Simulation summary

r²SCAN run on reduced-density amorphous InGaZnO4 (ρ = 4.75 g cm⁻³), In atom (bonded to 5 O and 1 H; to 5 O without the defect; 2.04 Å from the defect) at an O vacancy holding one H (charge -1; as H on metal; the missing O was bonded to 2 In and 1 Ga; nearest metals Ga at 1.9 Å, In at 2.0 Å, In at 2.2 Å, Zn at 3.3 Å and Zn at 3.4 Å) (remark: such values missed their lab check, which had only other elements; a learned potential made the glass; the structure isn't a minimum in HSE06; metals trap two of the electrons, and in HSE06 such forms are almost never as stable as charge +1; the sign means little, as η is near 1) finished: indium-115 quadrupolar coupling C_Q = 176 MHz, asymmetry parameter η of the electric field gradient tensor = 0.94
LAK on r2SCAN geometries run on amorphous 1:1:2 indium-gallium-zinc oxide, In atom (with a share of the trapped electrons; neighbours O at 2.08, 2.26, 2.32 and 2.40 Å; nearest metal Zn at 2.64 Å; 3.47 Å from the defect) at interstitial H (charge -1; as a hydroxyl; nearest metals Zn at 2.3 Å, Zn at 2.4 Å, In at 2.5 Å, Ga at 2.6 Å and Ga at 2.8 Å) (remark: such values missed their lab check, which had only other elements; a learned potential made the glass; it may ionize in a larger cell; metals trap two of the electrons, and in HSE06 such forms are almost never as stable as charge +1) finished: indium-115 quadrupolar coupling C_Q = -419 MHz, asymmetry parameter η of the electric field gradient tensor = 0.47
LAK on r2SCAN geometries run on amorphous 3:1:2 indium-gallium-zinc oxide, In atom (bonded to 5 O; to 6 O without the defect; 2.42 Å from the defect) at an O vacancy (charge +2; the missing O was bonded to 3 In and 1 Zn; nearest metals Zn at 1.9 Å, In at 2.3 Å, In at 2.4 Å, In at 2.6 Å and In at 3.4 Å) (remark: such values missed their lab check, which had only other elements; a learned potential made the glass; includes a lasting rearrangement of the glass; the sign means little, as η is near 1) finished: indium-115 quadrupolar coupling C_Q = 196 MHz
HSE06 on r2SCAN geometries run on amorphous 5:1:6 indium-gallium-zinc oxide, In atom (bonded to 5 O at 2.03 to 2.26 Å), quenched structure 3, no defects (remark: such values missed their lab check, which had only other elements; a learned potential made the glass) finished: indium-115 quadrupolar coupling C_Q = 297 MHz
HSE06 on r2SCAN geometries run on amorphous 2:1:1 indium-gallium-zinc oxide, In atom (bonded to 5 O; 3.46 Å from the defect) at interstitial H (charge -1; as H on metal; nearest metals Zn at 1.7 Å, Zn at 1.8 Å, In at 2.1 Å, In at 3.1 Å and In at 3.3 Å) (remark: such values missed their lab check, which had only other elements; a learned potential made the glass; usually not the lowest form at this charge) finished: indium-115 quadrupolar coupling C_Q = -157 MHz
HSE06 on r2SCAN geometries run on amorphous 10:1:1 indium-gallium-zinc oxide, In atom (bonded to 6 O at 2.10 to 2.46 Å), quenched structure 1, no defects (remark: such values missed their lab check, which had only other elements; a learned potential made the glass; the sign means little, as η is near 1) finished: indium-115 quadrupolar coupling C_Q = 196 MHz
LAK on r2SCAN geometries run on amorphous 1:3:2 indium-gallium-zinc oxide, In atom (bonded to 5 O; 3.00 Å from the defect) at interstitial H (charge -1; as a hydroxyl; nearest metals Ga at 2.5 Å, Zn at 2.5 Å, Ga at 2.6 Å, In at 3.0 Å and Zn at 3.4 Å) (remark: such values missed their lab check, which had only other elements; a learned potential made the glass; metals trap two of the electrons, and in HSE06 such forms are almost never as stable as charge +1; the sign means little, as η is near 1) finished: indium-115 quadrupolar coupling C_Q = -213 MHz
LAK on r2SCAN geometries run on amorphous 1:2:1 indium-gallium-zinc oxide, In atom (bonded to 5 O; 3.63 Å from the defect) at an O vacancy holding two H (charge 0; as two H on metals; the missing O was bonded to 1 In, 2 Ga and 1 Zn; nearest metals Ga at 1.8 Å, Ga at 2.1 Å, In at 2.1 Å, Zn at 2.6 Å and Zn at 3.6 Å) (remark: such values missed their lab check, which had only other elements; a learned potential made the glass) finished: indium-115 quadrupolar coupling C_Q = 242 MHz
r²SCAN run on amorphous In-Ga-Zn oxide (In:Ga:Zn = 5:1:3), In atom (bonded to 5 O; 2.56 Å from the defect) at interstitial H (charge +1; as a hydroxyl; nearest metals In at 2.5 Å, In at 2.6 Å, In at 2.7 Å, In at 2.7 Å and In at 3.0 Å) (remark: such values missed their lab check, which had only other elements; a learned potential made the glass) finished: indium-115 quadrupolar coupling C_Q = -359 MHz, asymmetry parameter η of the electric field gradient tensor = 0.23
HSE06 on r2SCAN geometries run on indium gallium oxide (amorphous, 2 In per 1 Ga), In atom (with a share of the trapped electrons; neighbours O at 2.14, 2.19, 2.31 and 2.36 Å; nearest metal In at 2.84 Å; 1.7 Å from the defect) at an O vacancy (charge 0; the missing O was bonded to 2 In and 1 Ga; nearest metals In at 1.7 Å, In at 1.7 Å, Ga at 2.6 Å, Ga at 3.1 Å and Ga at 3.3 Å) (remark: such values missed their lab check, which had only other elements; a learned potential made the glass; it may ionize in a larger cell) finished: indium-115 quadrupolar coupling C_Q = -321 MHz, asymmetry parameter η of the electric field gradient tensor = 0.27
LAK on r2SCAN geometries run on indium zinc oxide (amorphous, 5 In per 1 Zn), In atom (bonded to 6 O; 3.04 Å from the defect) at interstitial H (charge -1; as a hydroxyl; nearest metals In at 2.7 Å, In at 2.8 Å, In at 2.8 Å, In at 2.8 Å and In at 2.9 Å) (remark: such values missed their lab check, which had only other elements; a learned potential made the glass; metals trap two of the electrons, and in HSE06 such forms are almost never as stable as charge +1; includes a lasting rearrangement of the glass) finished: indium-115 quadrupolar coupling C_Q = -129 MHz
LAK on r2SCAN geometries run on indium gallium oxide (amorphous, 1 In per 2 Ga), In atom (neighbours O at 2.06, 2.06, 2.08 and 2.10 Å; nearest metal Ga at 3.09 Å; 3.54 Å from the defect) at an O vacancy (charge +2; the missing O was bonded to 4 In; nearest metals In at 2.0 Å, In at 2.2 Å, In at 2.5 Å, Ga at 3.2 Å and In at 3.5 Å) (remark: such values missed their lab check, which had only other elements; a learned potential made the glass; includes a lasting rearrangement of the glass; the sign means little, as η is near 1) finished: indium-115 quadrupolar coupling C_Q = 187 MHz, asymmetry parameter η of the electric field gradient tensor = 0.95
r²SCAN run on indium zinc oxide (amorphous, 1 In per 1 Zn), In atom (bonded to 5 O; 3.13 Å from the defect) at an O vacancy (charge 0; the missing O was bonded to 2 In and 1 Zn; nearest metals In at 1.7 Å, Zn at 2.0 Å, In at 2.2 Å, In at 3.1 Å and Zn at 3.8 Å) (remark: such values missed their lab check, which had only other elements; a learned potential made the glass) finished: indium-115 quadrupolar coupling C_Q = -248 MHz, asymmetry parameter η of the electric field gradient tensor = 0.52
HSE06 on r2SCAN geometries run on amorphous 1:4:1 indium-gallium-zinc oxide, In atom (with a share of the trapped electrons; neighbours O at 2.13, 2.18, 2.20 and 2.26 Å; nearest metal Ga at 2.65 Å; 4.54 Å from the defect) at interstitial H (charge -1; as a hydroxyl; nearest metals Ga at 2.4 Å, In at 2.4 Å, Ga at 2.6 Å, Ga at 2.7 Å and Ga at 3.3 Å) (remark: such values missed their lab check, which had only other elements; a learned potential made the glass; metals trap two of the electrons, and in HSE06 such forms are almost never as stable as charge +1; includes a lasting rearrangement of the glass; the sign means little, as η is near 1) finished: indium-115 quadrupolar coupling C_Q = -271 MHz, asymmetry parameter η of the electric field gradient tensor = 0.87
LAK on r2SCAN geometries run on amorphous 4:1:1 indium-gallium-zinc oxide, In atom (bonded to 6 O; 3.71 Å from the defect) at an O vacancy holding one H (charge +1; as H on metal; the missing O was bonded to 4 In; nearest metals In at 2.0 Å, In at 2.1 Å, In at 2.2 Å, In at 2.8 Å and In at 3.7 Å) (remark: such values missed their lab check, which had only other elements; a learned potential made the glass) finished: indium-115 quadrupolar coupling C_Q = 257 MHz
HSE06 on r2SCAN geometries run on amorphous In-Ga oxide (In:Ga = 3:1), In atom (bonded to 6 O at 2.10 to 2.48 Å), defect-free, quenched sample 2 (remark: such values missed their lab check, which had only other elements; a learned potential made the glass) finished: indium-115 quadrupolar coupling C_Q = 242 MHz
HSE06 on r2SCAN geometries run on indium zinc oxide (amorphous, 2 In per 1 Zn), In atom (bonded to 5 O at 2.08 to 2.21 Å), quenched structure 2, no defects (remark: such values missed their lab check, which had only other elements; a learned potential made the glass) finished: indium-115 quadrupolar coupling C_Q = 226 MHz
LAK on r2SCAN geometries run on amorphous 3:1:1 indium-gallium-zinc oxide, In atom (bonded to 5 O at 2.09 to 2.21 Å), quenched structure 1, no defects (remark: such values missed their lab check, which had only other elements; a learned potential made the glass) finished: indium-115 quadrupolar coupling C_Q = -88 MHz
LAK on r2SCAN geometries run on amorphous 1:1:4 indium-gallium-zinc oxide, In atom (bonded to 5 O at 2.12 to 2.46 Å), quenched structure 1, no defects (remark: such values missed their lab check, which had only other elements; a learned potential made the glass) finished: indium-115 quadrupolar coupling C_Q = -198 MHz
r²SCAN run on amorphous form of In2O3, In atom (bonded to 6 O at 2.10 to 2.32 Å), quenched structure 4, no defects (remark: such values missed their lab check, which had only other elements; a learned potential made the glass) finished: indium-115 quadrupolar coupling C_Q = 185 MHz, asymmetry parameter η of the electric field gradient tensor = 0.72
r²SCAN run on amorphous 2:3:1 indium-gallium-zinc oxide, In atom (bonded to 6 O at 2.10 to 2.49 Å), quenched structure 1, no defects (remark: such values missed their lab check, which had only other elements; a learned potential made the glass) finished: indium-115 quadrupolar coupling C_Q = -183 MHz, asymmetry parameter η of the electric field gradient tensor = 0.50
r²SCAN run on indium gallium oxide (amorphous, 1 In per 1 Ga), In atom (bonded to 5 O; 2.52 Å from the defect) at an O vacancy holding one H (charge +1; as H on metal; the missing O was bonded to 3 In; nearest metals In at 2.0 Å, In at 2.2 Å, In at 2.5 Å, Ga at 3.4 Å and In at 3.4 Å) (remark: such values missed their lab check, which had only other elements; a learned potential made the glass) finished: indium-115 quadrupolar coupling C_Q = 235 MHz, asymmetry parameter η of the electric field gradient tensor = 0.76
LAK on r2SCAN geometries run on amorphous 2:1:2 indium-gallium-zinc oxide, In atom (bonded to 6 O; to 5 O without the defect; 3.87 Å from the defect) at interstitial H (charge -1; as H on metal; nearest metals In at 1.9 Å, In at 2.0 Å, Zn at 3.1 Å, Zn at 3.2 Å and In at 3.3 Å) (remark: such values missed their lab check, which had only other elements; a learned potential made the glass; the structure isn't a minimum in HSE06; usually not the lowest form at this charge) finished: indium-115 quadrupolar coupling C_Q = -207 MHz
HSE06 on r2SCAN geometries run on indium gallium oxide (amorphous, 1 In per 5 Ga), In atom (bonded to 6 O; 3.70 Å from the defect) at an O vacancy holding one H (charge -1; as H on metal; the missing O was bonded to 3 Ga; nearest metals Ga at 1.6 Å, In at 1.8 Å, Ga at 2.1 Å, Ga at 3.1 Å and Ga at 3.4 Å) (remark: such values missed their lab check, which had only other elements; a learned potential made the glass; metals trap two of the electrons, and in HSE06 such forms are almost never as stable as charge +1; the sign means little, as η is near 1) finished: indium-115 quadrupolar coupling C_Q = 231 MHz